DFT results

Crystal  Space group  Case  Theory  Remark  Result
a single Co adatom on one layer of pseudomorphic Ru on Pt(111)  -  -  RPBE  not checked against measurements; the added element's arrangement is assumed  lowest hopping diffusion barrier 0.320 eV
zinc-blende GaAs  F-43m  interstitial Ta, charge +2, spin 3/2, about Td symmetry  PBEsol on HSE06 geometries  -  net spin magnetization summed over all As sites 0.93 electrons; net spin magnetization summed over all Ga sites 0.51 electrons; net spin magnetization summed over all Ta sites 1.56 electrons
wurtzite ZnO  P6$_{3}$mc, No. 186  Li$_{Zn}$–Si$_{Zn}$, charge +1, Cs symmetry, local vibrational mode: the 7th highest of 8 found about its light atoms, in a phonon gap  r2SCAN  its lab check passed, but had no case like this; further local modes may be missing  change in harmonic vibrational frequency on ¹⁸O labelling of one ¹⁶O lying 1.66 Å from the Si of the defect -1.6 cm-1
bixbyite In$_{2}$O$_{3}$  Ia-3, No. 206  Cr$_{In}$ center, charge +2, spin 1/2, on the In site with 6 O at a mean 2.19 Å, about C2 symmetry, nucleus: In with 6 O at 2.10 to 2.47 Å, 3.46 Å from the atom with the most spin, mean of 2 alike  HSE06  -  e²Qq/h of ¹¹⁵In -107 MHz; EFG asymmetry parameter η 0.69; spin-up minus spin-down electron count in the atom's Voronoi cell 0.002 electrons; s-orbital spin population in the atom's PAW sphere 0.002 electrons; site-projected net spin of p character (PAW sphere) 0.001 electrons; d-orbital spin population in the atom's PAW sphere -0.001 electrons
rutile TiO$_{2}$  P4$_{2}$/mnm, No. 136  Os$_{Ti}$ center, charge +2, spin 1, about C2h symmetry, nucleus: O with 1 Os at 1.95 Å and 2 Ti at 2.00 to 2.01 Å, 1.95 Å from the atom with the most spin, mean of 2 alike  HSE06  -  site-projected net spin of p character (PAW sphere) 0.098 electrons
one B atom on free-standing monolayer 1H-MoS2 with O in place of one S of the upper face  -  where it lands from below  r2SCAN+rVV10  bonds of the sheet break open  net spin magnetisation 1 Bohr magnetons
rhodium interstitial in amorphous La$_{2}$Si$_{2}$O$_{7}$  -  net charge 0, mean of the cells  HSE06 on r2SCAN geometries  not checked against measurements; a learned potential made the glass  barrier for 10 Å migration out of its deepest site 1.62 eV
added sulfur atom in amorphous W$_{2}$N  -  in one cell, at the highest saddle of the easiest endless path, with nearby atoms W 2.29, W 2.35, W 2.38, W 2.40, W 2.40, N 2.48, N 2.59 Å away  r2SCAN  a learned potential made the glass  S net atomic charge (Bader partitioning) -0.97 e; approximate volume change per added S atom 13.3 Å³; max. host atom displacement (N moves most) 1.17 Å
H-capped 4H-SiC(000-1) with 3.1 H per nm² swapped for I (one H on every top C before exchange)  -  reaction H(surface) + 1/2 I2(g) → I(surface) + 1/2 H2(g), 0.98 nm² supercell  r2SCAN+rVV10  this method missed its lab check on metals; on the hexagonally stacked one of this polytype's two terraces  mean energy of reaction for building up this coverage from zero 0.22 eV
Pd2Si  P-62m  interstitial Ti  PBEsol on r2SCAN geometries  not checked against measurements  E$_{sol}$(Ti) vs. bulk Ti 0.22 eV
dissociation of adsorbed SiCl$_{2}$OCH(CH$_{3}$)$_{2}$ into adsorbed CH$_{3}$CH(CH$_{3}$)O and SiCl$_{2}$ on Si/Ti-terminated C54-TiSi$_{2}$(131) (axis setting a < b < c)  -  -  rev-vdW-DF2  this method missed its lab check; the saddle has no imaginary mode on a rigid slab; the barrier may be too low, as DFT didn't follow the whole path  energy barrier for the surface reaction from the adsorbed initial state 0.54 eV
diamond (C)  -  Os$_{C}$ center, charge +1, spin 1/2, about D2d symmetry, nucleus: C with 4 C at 1.54 to 1.56 Å, 2.97 Å from the atom with the most spin, mean of 8 alike  HSE06  -  smallest-magnitude principal component of the carbon-13 HFC tensor -0.11 MHz; intermediate-magnitude principal value of the ¹³C hyperfine tensor -1.96 MHz; largest-magnitude principal value of the ¹³C hyperfine tensor -2.03 MHz; core-polarization correction to the ¹³C Fermi-contact hyperfine coupling 0.19 MHz
product complex for the gas-phase protonolysis reaction MoCl$_{4}$F + HF → MoCl$_{3}$F$_{2}$ + HCl  -  spin multiplicity 2  PW6B95-D3(BJ)//ωB97X-D3(BJ)  not checked against measurements  enthalpy change from the free reactants at 298 K -28.3 kJ mol⁻¹
an S vacancy with added H near the interface of h-BN on monolayer MoS2  -  1.5 Å into the monolayer MoS2 from interface 1  HSE06+D3(BJ)  one site in one model; shallow levels aren't counted; includes a wider rearrangement of the stack  stable charge state with the Fermi level at the VBM of monolayer MoS$_{2}$ 1 e; stable charge state with the Fermi level at the conduction band minimum of monolayer MoS$_{2}$ -1 e
(Sr, Ti) co-doped layered hexagonal AlN with 8.33% Sr and 8.33% Ti on the cation sites, layers held flat  -  relaxed lattice parameters and positions (zero stress), one Al$_{40}$Sr$_{4}$Ti$_{4}$N$_{48}$ SQS, no configurational averaging  r2SCAN+rVV10  -  effective coordination number of aluminum 4.3; average length of bonds to Al 1.956 Å; effective coordination number of strontium 5.0; average length of bonds to Sr 2.312 Å; effective coordination number of titanium 4.8; average length of bonds to Ti 1.998 Å
IrCl(CO)$_{3}$ adsorbate on the IrAl(110) slab with mixed Al–Ir termination and a pre-existing Cl adlayer of 5.9 atoms/nm²  -  supercell area of 1.02 nm²  optB88-vdW//rev-vdW-DF2  the same calculation in rev-vdW-DF2 missed its lab check on clean surfaces; the layer rearranges into a higher form than its reference, and a lower one may exist; an adsorbed state may be short-lived; it may split as it lands  adsorption energy relative to that on the clean surface (positive = destabilized) 0.74 eV